Calculated properties

PBEsol ΔSCF on r²SCAN+rVV10 geometries predicts that a Br atom (in Br3Si; bonded to Si; one of 3 alike) of reacted SiBr4 (split into Br3Si (on O) and Br (on Hf)) on am-HfO$_2$ with a surface OH concentration of 6.7 per nm² (θ = 0.84 nm⁻²) (remark: its lab check passed, but had no case like this; one small patch, and a learned potential made the glass; other products may be lower) has a Br 3d5/2 core-level binding energy (CLBE, from the surface's pre-adsorption vacuum level, aligned to one measured peak) of 74.48 eV.